Computed values

| Crystal | Symmetry | Case | Functional | Remark | Computed energy gap [eV] |
|---|---|---|---|---|---|
| Cs2AgGaCl6(110) surface | Fm-3m | 7.2 Å thin film | HSE | - | 3.5 |
| In4S3Se3 | C2 | (100) surface, 14.7 Å film | HSE | - | 1.2 |
| Ta2VCo3 | P63/mmc | - | GGA-PBEsol | - | 0.0 |
| Mg3WRh4 | I4/mmm | - | HSE | - | 0.0 |
| Au2GeSb(001) surface | Pmmn | 14.8 Å thin film | HSE | - | 0.0 |
| MgLa2Al(110) surface | P4/mmm | 5.3 Å thin film | DFT-LDA | - | 0.0 |
| HgZn2SSe2(100) surface | I-4m2 | 8.0 Å thin film | AM05 | - | 1.4 |
| Fe2Sb2SeS | P-1 | - | HSE | - | 1.2 |
| Fe2CoNiGe8 | Immm | - | GGA-PBEsol | - | 0.0 |
| Sc6RuTeSe | P-6 | - | MS-B86bl | - | 0.0 |
| Rb3RhClF5 | Cm | - | DFT-LDA | - | 1.8 |
| Sc2IrPt(110) surface | P4/mmm | 9.1 Å thin film | N12 | - | 0.0 |
| Ge2Bi2S5 | P-3m1 | two-dimensional structure, number of layers: 2 | HSE | - | 1.1 |
| Ti2Se(100) surface | C2/m | 13.7 Å thin film | DFT-LDA | - | 0.0 |
| ZrNbAlC | P-3m1 | - | GGA-PBEsol | - | 0.0 |
| HfZr3NbN5(110) surface | I4mm | 9.0 Å thin film | r²SCAN | - | 0.0 |
| B11 TiAu | P4/nmm | - | HISS | - | 0.0 |
| BaPd2P4(100) surface | I4/mmm | 13.6 Å thin film | r2SCAN+rVV10 | - | 0.0 |
| La3MnGa3Ge2(10-10) surface | P-62m | 18.7 Å thin film | WC | not the ground state | 0.0 |
| CuZnGaSe3 | Cm | - | HSE | - | 1.2 |
| Nb2TaAu2 | Fmmm | - | HSE | - | 0.0 |
| AsSe2 | C2 | two-dimensional structure, layer count 1 | HSE03 | - | 2.4 |
| Cs2PaF7(001) surface | C2/c | 7.0 Å thin film | HISS | - | 7.6 |
| Sr2AsCl | R-3m | - | PBEsol+D3(BJ) | - | 1.2 |